Relaxed structures from a DFT study of these cases:
- a 2-atom Sb cluster on bare θ-TaN(0001), ending in Ta
- a single Sb adatom on bare θ-TaN(0001), ending in Ta
- a 3-atom Sb cluster on bare θ-TaN(0001), ending in Ta
- a 4-atom Sb cluster on bare θ-TaN(0001), ending in Ta

They can include metastable forms and reference structures, such as a clean host or a free molecule. Learned potentials proposed many of the starting structures, and made any amorphous part.

A slab (N36SbTa48), relaxed in PBEsol with the first 36 atoms held:
85
Lattice="10.1499 0 0 -5.0749 8.79 0 0 0 27.1" pbc="T T F"
Ta 0 0 2
Ta 5.075 0 2
Ta 2.537 1.465 2
Ta 7.612 1.465 2
Ta 0 2.93 2
Ta 5.075 2.93 2
Ta -2.538 4.395 2
Ta 2.537 4.395 2
Ta 0 5.86 2
Ta 5.075 5.86 2
Ta -2.538 7.325 2
Ta 2.537 7.325 2
N 3.383 0 3.44
N 8.458 0 3.44
N 0.846 1.465 3.44
N 5.921 1.465 3.44
N -1.692 2.93 3.44
N 3.383 2.93 3.44
N 0.846 4.395 3.44
N 5.921 4.395 3.44
N -1.692 5.86 3.44
N 3.383 5.86 3.44
N -4.229 7.325 3.44
N 0.846 7.325 3.44
Ta 0 0 4.88
Ta 5.075 0 4.88
Ta 2.537 1.465 4.88
Ta 7.612 1.465 4.88
Ta 0 2.93 4.88
Ta 5.075 2.93 4.88
Ta -2.538 4.395 4.88
Ta 2.537 4.395 4.88
Ta 0 5.86 4.88
Ta 5.075 5.86 4.88
Ta -2.538 7.325 4.88
Ta 2.537 7.325 4.88
N 3.386 0 6.315
N 8.458 0 6.321
N 0.846 1.464 6.316
N 5.921 1.466 6.316
N 3.383 2.93 6.316
N 8.457 2.93 6.316
N 0.844 4.393 6.315
N 5.919 4.398 6.315
N -1.692 5.86 6.316
N 3.382 5.86 6.316
N -4.229 7.326 6.316
N 0.846 7.325 6.316
Ta 0 0 7.763
Ta 5.078 0 7.758
Ta 2.54 1.464 7.754
Ta 7.612 1.466 7.763
Ta -0.002 2.927 7.758
Ta 5.075 2.933 7.754
Ta 2.535 4.393 7.754
Ta 7.61 4.397 7.754
Ta -0.001 5.857 7.754
Ta 5.073 5.863 7.758
Ta -2.535 7.326 7.754
Ta 2.537 7.325 7.763
N 3.398 0 9.165
N 8.458 0 9.201
N 0.854 1.471 9.157
N 5.911 1.469 9.157
N -1.691 2.94 9.157
N 3.383 2.93 9.157
N 0.838 4.383 9.165
N 5.913 4.408 9.165
N -1.692 5.86 9.157
N 3.384 5.85 9.157
N -4.221 7.319 9.157
N 0.837 7.321 9.157
Ta 0.053 0.001 10.619
Ta 5.1 0.001 10.623
Ta 2.564 1.456 10.613
Ta 7.586 1.512 10.619
Ta -0.012 2.909 10.623
Ta 5.069 2.959 10.614
Ta 2.515 4.377 10.612
Ta 7.59 4.414 10.613
Ta -0.005 5.832 10.612
Ta 5.063 5.882 10.623
Ta -2.51 7.335 10.614
Ta 2.511 7.279 10.62
Sb 8.458 0 12.827

A slab (N36SbTa48, net moment 5.7 μB), relaxed in r2SCAN+rVV10 with the first 36 atoms held:
85
Lattice="10.1499 0 0 -5.0749 8.79 0 0 0 27.1" pbc="T T F"
Ta 0 0 2
Ta 5.075 0 2
Ta 2.537 1.465 2
Ta 7.612 1.465 2
Ta 0 2.93 2
Ta 5.075 2.93 2
Ta -2.538 4.395 2
Ta 2.537 4.395 2
Ta 0 5.86 2
Ta 5.075 5.86 2
Ta -2.538 7.325 2
Ta 2.537 7.325 2
N 3.383 0 3.44
N 8.458 0 3.44
N 0.846 1.465 3.44
N 5.921 1.465 3.44
N -1.692 2.93 3.44
N 3.383 2.93 3.44
N 0.846 4.395 3.44
N 5.921 4.395 3.44
N -1.692 5.86 3.44
N 3.383 5.86 3.44
N -4.229 7.325 3.44
N 0.846 7.325 3.44
Ta 0 0 4.88
Ta 5.075 0 4.88
Ta 2.537 1.465 4.88
Ta 7.612 1.465 4.88
Ta 0 2.93 4.88
Ta 5.075 2.93 4.88
Ta -2.538 4.395 4.88
Ta 2.537 4.395 4.88
Ta 0 5.86 4.88
Ta 5.075 5.86 4.88
Ta -2.538 7.325 4.88
Ta 2.537 7.325 4.88
N 3.386 0 6.321
N 8.458 0 6.327
N 0.846 1.464 6.323
N 5.921 1.466 6.323
N 3.383 2.93 6.322
N 8.457 2.93 6.323
N 0.844 4.393 6.321
N 5.919 4.397 6.321
N -1.692 5.86 6.322
N 3.382 5.86 6.323
N -4.229 7.326 6.323
N 0.846 7.324 6.323
Ta 0 0 7.775
Ta 5.078 0 7.769
Ta 2.54 1.464 7.766
Ta 7.612 1.465 7.775
Ta -0.002 2.927 7.769
Ta 5.074 2.933 7.766
Ta 2.535 4.393 7.766
Ta 7.61 4.397 7.766
Ta -0.001 5.857 7.766
Ta 5.073 5.863 7.769
Ta -2.535 7.326 7.766
Ta 2.537 7.325 7.775
N 3.399 0 9.18
N 8.458 0 9.219
N 0.855 1.469 9.173
N 5.913 1.471 9.173
N -1.693 2.94 9.173
N 3.383 2.93 9.175
N 0.838 4.381 9.18
N 5.913 4.408 9.18
N -1.692 5.86 9.175
N 3.382 5.85 9.173
N -4.22 7.321 9.173
N 0.838 7.319 9.173
Ta 0.054 0 10.649
Ta 2.567 1.451 10.642
Ta 7.585 1.512 10.649
Ta 5.071 2.963 10.642
Ta 2.51 4.376 10.642
Ta 7.585 4.414 10.642
Ta -0.003 5.827 10.643
Ta -2.508 7.338 10.642
Ta 2.51 7.278 10.649
Ta 5.102 0 10.654
Ta -0.014 2.906 10.653
Ta 5.061 5.883 10.654
Sb 8.458 0 12.866

A slab (N36SbTa48), relaxed in RPBE with the first 36 atoms held:
85
Lattice="10.1499 0 0 -5.0749 8.79 0 0 0 27.1" pbc="T T F"
Ta 0 0 2
Ta 5.075 0 2
Ta 2.537 1.465 2
Ta 7.612 1.465 2
Ta 0 2.93 2
Ta 5.075 2.93 2
Ta -2.538 4.395 2
Ta 2.537 4.395 2
Ta 0 5.86 2
Ta 5.075 5.86 2
Ta -2.538 7.325 2
Ta 2.537 7.325 2
N 3.383 0 3.44
N 8.458 0 3.44
N 0.846 1.465 3.44
N 5.921 1.465 3.44
N -1.692 2.93 3.44
N 3.383 2.93 3.44
N 0.846 4.395 3.44
N 5.921 4.395 3.44
N -1.692 5.86 3.44
N 3.383 5.86 3.44
N -4.229 7.325 3.44
N 0.846 7.325 3.44
Ta 0 0 4.88
Ta 5.075 0 4.88
Ta 2.537 1.465 4.88
Ta 7.612 1.465 4.88
Ta 0 2.93 4.88
Ta 5.075 2.93 4.88
Ta -2.538 4.395 4.88
Ta 2.537 4.395 4.88
Ta 0 5.86 4.88
Ta 5.075 5.86 4.88
Ta -2.538 7.325 4.88
Ta 2.537 7.325 4.88
N 3.386 0 6.344
N 8.458 0 6.349
N 0.846 1.464 6.345
N 5.921 1.466 6.345
N 3.383 2.93 6.345
N 8.457 2.93 6.345
N 0.844 4.393 6.344
N 5.919 4.397 6.344
N -1.692 5.86 6.345
N 3.382 5.86 6.345
N -4.229 7.326 6.345
N 0.846 7.324 6.345
Ta 0 0 7.818
Ta 5.078 0 7.813
Ta 2.539 1.464 7.809
Ta 7.612 1.465 7.818
Ta -0.002 2.927 7.813
Ta 5.074 2.932 7.809
Ta 2.535 4.394 7.81
Ta 7.61 4.396 7.809
Ta 0 5.858 7.81
Ta 5.073 5.863 7.813
Ta -2.535 7.326 7.809
Ta 2.537 7.325 7.818
N 3.398 0 9.249
N 0.853 1.47 9.241
N 5.913 1.469 9.241
N -1.691 2.939 9.241
N 3.383 2.93 9.241
N 0.838 4.382 9.249
N 5.913 4.408 9.249
N -1.692 5.86 9.241
N 3.384 5.851 9.241
N -4.222 7.32 9.241
N 0.838 7.321 9.241
N 8.458 0 9.281
Ta 0.048 0 10.735
Ta 5.1 0 10.738
Ta 2.564 1.454 10.726
Ta 7.588 1.507 10.735
Ta -0.013 2.908 10.738
Ta 5.07 2.959 10.726
Ta 2.515 4.377 10.726
Ta 7.589 4.413 10.726
Ta -0.005 5.831 10.726
Ta 5.062 5.882 10.738
Ta -2.511 7.335 10.725
Ta 2.513 7.283 10.735
Sb 8.459 0.001 13.009

A slab (N36Sb2Ta48), relaxed in PBEsol with the first 36 atoms held:
86
Lattice="10.1499 0 0 -5.0749 8.79 0 0 0 27.1" pbc="T T F"
Ta 0 0 2
Ta 5.075 0 2
Ta 2.537 1.465 2
Ta 7.612 1.465 2
Ta 0 2.93 2
Ta 5.075 2.93 2
Ta -2.538 4.395 2
Ta 2.537 4.395 2
Ta 0 5.86 2
Ta 5.075 5.86 2
Ta -2.538 7.325 2
Ta 2.537 7.325 2
N 3.383 0 3.44
N 8.458 0 3.44
N 0.846 1.465 3.44
N 5.921 1.465 3.44
N -1.692 2.93 3.44
N 3.383 2.93 3.44
N 0.846 4.395 3.44
N 5.921 4.395 3.44
N -1.692 5.86 3.44
N 3.383 5.86 3.44
N -4.229 7.325 3.44
N 0.846 7.325 3.44
Ta 0 0 4.88
Ta 5.075 0 4.88
Ta 2.537 1.465 4.88
Ta 7.612 1.465 4.88
Ta 0 2.93 4.88
Ta 5.075 2.93 4.88
Ta -2.538 4.395 4.88
Ta 2.537 4.395 4.88
Ta 0 5.86 4.88
Ta 5.075 5.86 4.88
Ta -2.538 7.325 4.88
Ta 2.537 7.325 4.88
N 3.385 0 6.316
N 0.846 1.465 6.317
N 5.92 1.465 6.317
N 3.382 2.932 6.316
N 8.457 2.928 6.316
N 0.845 4.396 6.317
N 5.92 4.395 6.317
N -1.69 5.86 6.316
N 3.384 5.861 6.317
N -4.228 7.325 6.317
N 0.845 7.325 6.321
N 3.384 8.789 6.317
Ta 0.004 0.002 7.757
Ta 5.074 0 7.763
Ta 2.538 1.467 7.754
Ta 7.612 1.461 7.755
Ta -0.002 2.93 7.754
Ta 5.072 2.93 7.754
Ta -2.536 4.394 7.754
Ta 2.537 4.399 7.756
Ta -0.001 5.86 7.764
Ta 5.078 5.859 7.757
Ta -2.538 7.325 7.756
Ta 2.536 7.325 7.761
N 3.373 0.001 9.162
N 8.465 0.01 9.162
N 0.855 1.483 9.16
N 5.922 1.475 9.159
N 3.377 2.938 9.168
N 8.452 2.922 9.168
N 0.849 4.384 9.159
N 5.931 4.376 9.159
N -1.703 5.859 9.162
N 3.39 5.851 9.163
N -4.221 7.325 9.178
N 0.836 7.326 9.201
Ta 0.007 0.014 10.614
Ta 5.052 0.039 10.632
Ta 2.527 1.486 10.615
Ta 7.592 1.479 10.617
Ta -0.003 2.929 10.621
Ta 5.071 2.93 10.621
Ta 2.515 4.381 10.618
Ta 7.603 4.374 10.615
Ta -0.023 5.821 10.631
Ta 5.085 5.844 10.611
Ta -2.514 7.324 10.609
Ta 2.582 7.327 10.611
Sb 0.923 7.326 12.853
Sb 4.34 7.305 12.897

A slab (N36Sb2Ta48), relaxed in PBEsol with the first 36 atoms held:
86
Lattice="10.1499 0 0 -5.0749 8.79 0 0 0 27.1" pbc="T T F"
Ta 0 0 2
Ta 5.075 0 2
Ta 2.537 1.465 2
Ta 7.612 1.465 2
Ta 0 2.93 2
Ta 5.075 2.93 2
Ta -2.538 4.395 2
Ta 2.537 4.395 2
Ta 0 5.86 2
Ta 5.075 5.86 2
Ta -2.538 7.325 2
Ta 2.537 7.325 2
N 3.383 0 3.44
N 8.458 0 3.44
N 0.846 1.465 3.44
N 5.921 1.465 3.44
N -1.692 2.93 3.44
N 3.383 2.93 3.44
N 0.846 4.395 3.44
N 5.921 4.395 3.44
N -1.692 5.86 3.44
N 3.383 5.86 3.44
N -4.229 7.325 3.44
N 0.846 7.325 3.44
Ta 0 0 4.88
Ta 5.075 0 4.88
Ta 2.537 1.465 4.88
Ta 7.612 1.465 4.88
Ta 0 2.93 4.88
Ta 5.075 2.93 4.88
Ta -2.538 4.395 4.88
Ta 2.537 4.395 4.88
Ta 0 5.86 4.88
Ta 5.075 5.86 4.88
Ta -2.538 7.325 4.88
Ta 2.537 7.325 4.88
N 8.457 0.002 6.316
N 0.848 1.465 6.315
N 5.92 1.467 6.322
N -1.69 2.93 6.316
N 3.385 2.93 6.322
N 0.847 4.395 6.316
N 5.919 4.393 6.318
N -1.693 5.857 6.315
N 3.382 5.862 6.316
N 0.845 7.327 6.315
N 5.918 7.322 6.315
N -1.692 8.789 6.315
Ta -2.542 7.318 7.75
Ta 0 0 7.75
Ta 5.073 0.002 7.761
Ta 2.54 1.464 7.761
Ta 7.615 1.47 7.759
Ta 0.006 2.931 7.755
Ta 5.073 2.927 7.775
Ta 2.541 4.4 7.758
Ta 7.61 4.391 7.756
Ta 0 5.861 7.751
Ta 5.072 5.856 7.756
Ta 2.535 7.33 7.755
N -1.707 8.767 9.139
N 0.848 1.465 9.158
N 5.924 1.462 9.203
N 3.379 2.931 9.202
N -1.667 2.95 9.154
N 0.84 4.397 9.152
N 5.921 4.396 9.17
N -1.698 5.849 9.157
N 3.388 5.89 9.154
N 0.845 7.327 9.158
N 5.914 7.315 9.158
N 3.388 8.785 9.153
Ta 2.524 1.399 10.614
Ta 7.696 1.499 10.61
Ta 0.052 2.932 10.625
Ta 7.627 4.364 10.62
Ta 2.525 4.482 10.61
Ta -0.023 5.86 10.607
Ta 5.04 5.855 10.622
Ta -2.563 7.282 10.611
Ta 2.512 7.372 10.627
Ta -0.051 8.746 10.614
Ta -5.064 8.77 10.606
Ta 5.085 2.945 10.652
Sb 6.166 1.148 12.843
Sb 3.017 2.983 12.842

A slab (N36Sb2Ta48, net moment 1.7 μB), relaxed in PBEsol with the first 36 atoms held:
86
Lattice="10.1499 0 0 -5.0749 8.79 0 0 0 27.1" pbc="T T F"
Ta 0 0 2
Ta 5.075 0 2
Ta 2.537 1.465 2
Ta 7.612 1.465 2
Ta 0 2.93 2
Ta 5.075 2.93 2
Ta -2.538 4.395 2
Ta 2.537 4.395 2
Ta 0 5.86 2
Ta 5.075 5.86 2
Ta -2.538 7.325 2
Ta 2.537 7.325 2
N 3.383 0 3.44
N 8.458 0 3.44
N 0.846 1.465 3.44
N 5.921 1.465 3.44
N -1.692 2.93 3.44
N 3.383 2.93 3.44
N 0.846 4.395 3.44
N 5.921 4.395 3.44
N -1.692 5.86 3.44
N 3.383 5.86 3.44
N -4.229 7.325 3.44
N 0.846 7.325 3.44
Ta 0 0 4.88
Ta 5.075 0 4.88
Ta 2.537 1.465 4.88
Ta 7.612 1.465 4.88
Ta 0 2.93 4.88
Ta 5.075 2.93 4.88
Ta -2.538 4.395 4.88
Ta 2.537 4.395 4.88
Ta 0 5.86 4.88
Ta 5.075 5.86 4.88
Ta -2.538 7.325 4.88
Ta 2.537 7.325 4.88
N 3.383 0.001 6.317
N 8.46 0 6.317
N 0.846 1.465 6.323
N 5.923 1.465 6.316
N -1.69 2.93 6.317
N 3.382 2.929 6.317
N 0.845 4.394 6.317
N 5.92 4.395 6.316
N -1.693 5.862 6.316
N 3.382 5.857 6.316
N -4.23 7.326 6.317
N 0.846 7.325 6.316
Ta 0 0.001 7.765
Ta 5.077 0.002 7.753
Ta 2.536 1.465 7.765
Ta 7.617 1.465 7.757
Ta 0 2.929 7.765
Ta 5.077 2.928 7.753
Ta -2.538 4.398 7.753
Ta 2.535 4.391 7.757
Ta -0.003 5.862 7.753
Ta 5.072 5.858 7.753
Ta -2.54 7.329 7.757
Ta 2.537 7.322 7.753
N 0.847 1.464 9.205
N 5.936 1.465 9.164
N 3.393 2.936 9.161
N 8.446 2.936 9.16
N 0.846 4.408 9.159
N 5.921 4.395 9.158
N 3.376 5.847 9.164
N -1.699 5.873 9.163
N 0.846 7.325 9.158
N 5.921 7.312 9.159
N -1.682 8.783 9.16
N 3.372 8.785 9.161
Ta 5.097 0.006 10.612
Ta 2.607 1.462 10.625
Ta 7.626 1.466 10.622
Ta 5.097 2.924 10.612
Ta -0.035 2.993 10.625
Ta -2.546 4.416 10.612
Ta 2.529 4.383 10.621
Ta 5.059 5.844 10.612
Ta -0.014 5.877 10.612
Ta -2.545 7.337 10.62
Ta 2.531 7.303 10.612
Ta 5.043 8.727 10.625
Sb 0.812 1.495 12.801
Sb 1.118 1.252 15.428

A slab (N36Sb2Ta48, net moment 4.7 μB), relaxed in r2SCAN+rVV10 with the first 36 atoms held:
86
Lattice="10.1499 0 0 -5.0749 8.79 0 0 0 27.1" pbc="T T F"
Ta 0 0 2
Ta 5.075 0 2
Ta 2.537 1.465 2
Ta 7.612 1.465 2
Ta 0 2.93 2
Ta 5.075 2.93 2
Ta -2.538 4.395 2
Ta 2.537 4.395 2
Ta 0 5.86 2
Ta 5.075 5.86 2
Ta -2.538 7.325 2
Ta 2.537 7.325 2
N 3.383 0 3.44
N 8.458 0 3.44
N 0.846 1.465 3.44
N 5.921 1.465 3.44
N -1.692 2.93 3.44
N 3.383 2.93 3.44
N 0.846 4.395 3.44
N 5.921 4.395 3.44
N -1.692 5.86 3.44
N 3.383 5.86 3.44
N -4.229 7.325 3.44
N 0.846 7.325 3.44
Ta 0 0 4.88
Ta 5.075 0 4.88
Ta 2.537 1.465 4.88
Ta 7.612 1.465 4.88
Ta 0 2.93 4.88
Ta 5.075 2.93 4.88
Ta -2.538 4.395 4.88
Ta 2.537 4.395 4.88
Ta 0 5.86 4.88
Ta 5.075 5.86 4.88
Ta -2.538 7.325 4.88
Ta 2.537 7.325 4.88
N 8.457 0.002 6.322
N 0.847 1.466 6.32
N 5.92 1.467 6.328
N -1.689 2.93 6.321
N 3.385 2.93 6.328
N 0.848 4.395 6.322
N 5.919 4.393 6.324
N -1.693 5.857 6.32
N 3.382 5.862 6.321
N 0.845 7.327 6.32
N 5.918 7.323 6.32
N -1.693 8.789 6.321
Ta -0.001 0.001 7.761
Ta 5.073 0.002 7.771
Ta 2.54 1.464 7.771
Ta 7.615 1.471 7.77
Ta 0.006 2.931 7.767
Ta 5.073 2.926 7.79
Ta 2.541 4.4 7.77
Ta 7.61 4.392 7.767
Ta 0.001 5.86 7.761
Ta 5.073 5.856 7.767
Ta -2.542 7.318 7.759
Ta 2.535 7.33 7.768
N 0.85 1.466 9.174
N 5.923 1.463 9.221
N 3.38 2.931 9.221
N -1.669 2.951 9.168
N 0.843 4.398 9.17
N 5.918 4.391 9.188
N -1.696 5.85 9.172
N 3.39 5.89 9.168
N 0.844 7.329 9.174
N 5.914 7.316 9.172
N -1.708 8.763 9.15
N 3.387 8.789 9.17
Ta 2.526 1.393 10.64
Ta 7.697 1.508 10.637
Ta 7.628 4.357 10.648
Ta 2.533 4.489 10.637
Ta -0.026 5.861 10.633
Ta 5.034 5.852 10.649
Ta -2.567 7.276 10.64
Ta -0.059 8.745 10.64
Ta -5.061 8.767 10.633
Ta 0.062 2.933 10.662
Ta 5.079 2.937 10.697
Ta 2.509 7.38 10.663
Sb 6.245 1.004 12.875
Sb 2.841 2.981 12.875

A slab (N36Sb2Ta48), relaxed in RPBE with the first 36 atoms held:
86
Lattice="10.1499 0 0 -5.0749 8.79 0 0 0 27.1" pbc="T T F"
Ta 0 0 2
Ta 5.075 0 2
Ta 2.537 1.465 2
Ta 7.612 1.465 2
Ta 0 2.93 2
Ta 5.075 2.93 2
Ta -2.538 4.395 2
Ta 2.537 4.395 2
Ta 0 5.86 2
Ta 5.075 5.86 2
Ta -2.538 7.325 2
Ta 2.537 7.325 2
N 3.383 0 3.44
N 8.458 0 3.44
N 0.846 1.465 3.44
N 5.921 1.465 3.44
N -1.692 2.93 3.44
N 3.383 2.93 3.44
N 0.846 4.395 3.44
N 5.921 4.395 3.44
N -1.692 5.86 3.44
N 3.383 5.86 3.44
N -4.229 7.325 3.44
N 0.846 7.325 3.44
Ta 0 0 4.88
Ta 5.075 0 4.88
Ta 2.537 1.465 4.88
Ta 7.612 1.465 4.88
Ta 0 2.93 4.88
Ta 5.075 2.93 4.88
Ta -2.538 4.395 4.88
Ta 2.537 4.395 4.88
Ta 0 5.86 4.88
Ta 5.075 5.86 4.88
Ta -2.538 7.325 4.88
Ta 2.537 7.325 4.88
N 8.457 0.001 6.344
N 0.848 1.465 6.343
N 5.92 1.467 6.35
N -1.69 2.93 6.344
N 3.385 2.93 6.349
N 0.847 4.395 6.344
N 5.919 4.393 6.346
N -1.693 5.857 6.343
N 3.382 5.862 6.344
N 0.845 7.327 6.343
N 5.919 7.323 6.343
N -1.693 8.789 6.344
Ta -0.001 0 7.806
Ta 5.073 0.002 7.816
Ta 2.54 1.465 7.816
Ta 7.614 1.47 7.813
Ta 0.005 2.93 7.81
Ta 5.073 2.927 7.831
Ta 2.54 4.399 7.813
Ta 7.61 4.392 7.811
Ta 0 5.86 7.805
Ta 5.073 5.856 7.811
Ta -2.541 7.319 7.805
Ta 2.535 7.329 7.81
N 0.849 1.465 9.243
N -1.669 2.949 9.237
N 0.841 4.397 9.236
N -1.697 5.85 9.242
N 3.388 5.888 9.237
N 0.843 7.328 9.243
N 5.914 7.315 9.242
N -1.706 8.768 9.224
N 3.388 8.786 9.236
N 5.923 1.463 9.285
N 3.381 2.931 9.285
N 5.92 4.394 9.256
Ta 2.527 1.404 10.731
Ta 7.689 1.499 10.721
Ta 0.054 2.932 10.741
Ta 7.63 4.361 10.733
Ta 2.529 4.477 10.722
Ta -0.022 5.86 10.719
Ta 5.037 5.856 10.735
Ta -2.564 7.282 10.724
Ta 2.511 7.372 10.741
Ta -0.048 8.752 10.731
Ta 5.085 8.77 10.72
Ta 5.083 2.944 10.773
Sb 6.208 1.117 13.022
Sb 2.957 2.992 13.023

A slab (N36Sb2Ta48, net moment 7.3 μB), relaxed in r2SCAN+rVV10 with the first 36 atoms held:
86
Lattice="10.1499 0 0 -5.0749 8.79 0 0 0 27.1" pbc="T T F"
Ta 0 0 2
Ta 5.075 0 2
Ta 2.537 1.465 2
Ta 7.612 1.465 2
Ta 0 2.93 2
Ta 5.075 2.93 2
Ta -2.538 4.395 2
Ta 2.537 4.395 2
Ta 0 5.86 2
Ta 5.075 5.86 2
Ta -2.538 7.325 2
Ta 2.537 7.325 2
N 3.383 0 3.44
N 8.458 0 3.44
N 0.846 1.465 3.44
N 5.921 1.465 3.44
N -1.692 2.93 3.44
N 3.383 2.93 3.44
N 0.846 4.395 3.44
N 5.921 4.395 3.44
N -1.692 5.86 3.44
N 3.383 5.86 3.44
N -4.229 7.325 3.44
N 0.846 7.325 3.44
Ta 0 0 4.88
Ta 5.075 0 4.88
Ta 2.537 1.465 4.88
Ta 7.612 1.465 4.88
Ta 0 2.93 4.88
Ta 5.075 2.93 4.88
Ta -2.538 4.395 4.88
Ta 2.537 4.395 4.88
Ta 0 5.86 4.88
Ta 5.075 5.86 4.88
Ta -2.538 7.325 4.88
Ta 2.537 7.325 4.88
N 3.383 0.001 6.323
N 8.459 0 6.323
N 0.846 1.465 6.329
N 5.924 1.465 6.322
N -1.69 2.93 6.323
N 3.383 2.929 6.323
N 0.845 4.394 6.323
N 5.92 4.395 6.322
N -1.693 5.863 6.321
N 3.382 5.857 6.322
N -4.23 7.326 6.323
N 0.846 7.325 6.322
Ta 0 0.001 7.777
Ta 5.078 0.002 7.765
Ta 2.536 1.465 7.777
Ta 7.617 1.465 7.769
Ta 0 2.929 7.777
Ta 5.078 2.928 7.765
Ta -2.538 4.399 7.764
Ta 2.535 4.391 7.769
Ta -0.003 5.862 7.764
Ta 5.072 5.858 7.765
Ta -2.54 7.329 7.768
Ta 2.537 7.322 7.765
N 0.847 1.464 9.22
N 5.938 1.465 9.18
N 3.393 2.934 9.177
N 8.449 2.938 9.176
N 0.844 4.407 9.176
N 5.921 4.395 9.177
N 3.374 5.845 9.18
N -1.701 5.875 9.18
N 0.846 7.325 9.177
N 5.919 7.313 9.175
N -1.681 8.786 9.176
N 3.374 8.783 9.177
Ta 5.102 0.011 10.642
Ta 5.102 2.918 10.641
Ta -2.545 4.424 10.641
Ta 5.052 5.842 10.642
Ta -0.022 5.88 10.641
Ta 2.532 7.295 10.641
Ta 2.612 1.462 10.653
Ta 7.63 1.466 10.653
Ta -0.037 2.998 10.654
Ta 2.527 4.38 10.652
Ta -2.548 7.341 10.651
Ta 5.041 8.722 10.653
Sb 0.811 1.495 12.828
Sb 1.24 1.166 15.466

A slab (N36Sb2Ta48, net moment 1.9 μB), relaxed in RPBE with the first 36 atoms held:
86
Lattice="10.1499 0 0 -5.0749 8.79 0 0 0 27.1" pbc="T T F"
Ta 0 0 2
Ta 5.075 0 2
Ta 2.537 1.465 2
Ta 7.612 1.465 2
Ta 0 2.93 2
Ta 5.075 2.93 2
Ta -2.538 4.395 2
Ta 2.537 4.395 2
Ta 0 5.86 2
Ta 5.075 5.86 2
Ta -2.538 7.325 2
Ta 2.537 7.325 2
N 3.383 0 3.44
N 8.458 0 3.44
N 0.846 1.465 3.44
N 5.921 1.465 3.44
N -1.692 2.93 3.44
N 3.383 2.93 3.44
N 0.846 4.395 3.44
N 5.921 4.395 3.44
N -1.692 5.86 3.44
N 3.383 5.86 3.44
N -4.229 7.325 3.44
N 0.846 7.325 3.44
Ta 0 0 4.88
Ta 5.075 0 4.88
Ta 2.537 1.465 4.88
Ta 7.612 1.465 4.88
Ta 0 2.93 4.88
Ta 5.075 2.93 4.88
Ta -2.538 4.395 4.88
Ta 2.537 4.395 4.88
Ta 0 5.86 4.88
Ta 5.075 5.86 4.88
Ta -2.538 7.325 4.88
Ta 2.537 7.325 4.88
N 3.383 0.002 6.345
N 8.46 0 6.345
N 5.923 1.465 6.344
N -1.69 2.93 6.345
N 3.383 2.929 6.345
N 0.845 4.394 6.345
N 5.92 4.395 6.344
N -1.693 5.862 6.344
N 3.382 5.857 6.344
N -4.23 7.326 6.345
N 0.846 7.325 6.344
N 0.846 1.465 6.351
Ta 0 0.001 7.821
Ta 5.077 0.002 7.808
Ta 2.536 1.465 7.821
Ta 7.617 1.465 7.813
Ta 0 2.929 7.821
Ta 5.077 2.928 7.808
Ta -2.538 4.398 7.808
Ta 2.535 4.391 7.812
Ta -0.003 5.862 7.808
Ta 5.072 5.858 7.808
Ta -2.54 7.329 7.812
Ta 2.537 7.322 7.808
N 5.937 1.465 9.247
N 3.392 2.935 9.245
N 8.448 2.936 9.244
N 0.845 4.407 9.244
N 5.921 4.395 9.241
N 3.375 5.846 9.247
N -1.7 5.874 9.247
N 0.846 7.325 9.241
N 5.92 7.314 9.244
N -1.682 8.785 9.244
N 3.374 8.784 9.245
N 0.846 1.464 9.284
Ta 5.098 0.007 10.725
Ta 2.602 1.463 10.741
Ta 7.627 1.466 10.736
Ta 5.098 2.922 10.724
Ta -0.032 2.989 10.742
Ta -2.545 4.418 10.724
Ta 2.529 4.383 10.736
Ta 5.057 5.843 10.725
Ta -0.016 5.878 10.725
Ta -2.545 7.338 10.734
Ta 2.531 7.301 10.724
Ta 5.046 8.732 10.742
Sb 0.811 1.495 12.982
Sb 1.073 1.288 15.683

A slab (N36Sb3Ta48), relaxed in PBEsol with the first 36 atoms held:
87
Lattice="10.1499 0 0 -5.0749 8.79 0 0 0 27.1" pbc="T T F"
Ta 0 0 2
Ta 5.075 0 2
Ta 2.537 1.465 2
Ta 7.612 1.465 2
Ta 0 2.93 2
Ta 5.075 2.93 2
Ta -2.538 4.395 2
Ta 2.537 4.395 2
Ta 0 5.86 2
Ta 5.075 5.86 2
Ta -2.538 7.325 2
Ta 2.537 7.325 2
N 3.383 0 3.44
N 8.458 0 3.44
N 0.846 1.465 3.44
N 5.921 1.465 3.44
N -1.692 2.93 3.44
N 3.383 2.93 3.44
N 0.846 4.395 3.44
N 5.921 4.395 3.44
N -1.692 5.86 3.44
N 3.383 5.86 3.44
N -4.229 7.325 3.44
N 0.846 7.325 3.44
Ta 0 0 4.88
Ta 5.075 0 4.88
Ta 2.537 1.465 4.88
Ta 7.612 1.465 4.88
Ta 0 2.93 4.88
Ta 5.075 2.93 4.88
Ta -2.538 4.395 4.88
Ta 2.537 4.395 4.88
Ta 0 5.86 4.88
Ta 5.075 5.86 4.88
Ta -2.538 7.325 4.88
Ta 2.537 7.325 4.88
N 8.458 0.002 6.317
N 0.843 1.465 6.316
N 5.919 1.464 6.317
N -1.694 2.932 6.316
N 3.383 2.928 6.317
N 0.847 4.396 6.317
N 5.92 4.394 6.32
N -1.692 5.86 6.321
N 3.386 5.86 6.316
N -4.23 7.325 6.321
N 0.847 7.324 6.317
N -1.694 8.787 6.316
Ta -0.003 0.004 7.759
Ta 2.535 1.462 7.753
Ta 7.611 1.468 7.756
Ta -0.002 2.933 7.754
Ta 5.072 2.925 7.759
Ta -2.539 4.397 7.765
Ta 2.541 4.395 7.754
Ta 0.004 5.861 7.759
Ta 5.077 5.86 7.765
Ta -2.539 7.324 7.767
Ta 2.541 7.325 7.755
Ta -0.002 8.787 7.755
N 3.386 0.004 9.165
N 8.441 0.009 9.163
N 5.92 1.444 9.162
N 0.844 1.484 9.158
N -1.689 2.924 9.165
N 3.364 2.918 9.16
N 0.863 4.384 9.16
N 5.915 4.38 9.184
N -1.678 5.861 9.189
N 3.377 5.861 9.166
N 0.861 7.333 9.16
N 5.91 7.335 9.189
Ta -0.033 0.057 10.619
Ta 2.51 1.46 10.62
Ta 7.589 1.474 10.628
Ta 5.042 2.875 10.622
Ta 0.006 2.953 10.622
Ta -2.522 4.372 10.622
Ta 2.553 4.378 10.623
Ta 5.048 5.849 10.623
Ta 0.066 5.86 10.619
Ta 2.559 7.341 10.626
Ta -2.527 7.354 10.628
Ta 0.006 8.761 10.623
Sb 5.876 4.205 12.913
Sb -1.525 5.879 12.906
Sb 5.771 7.436 12.906
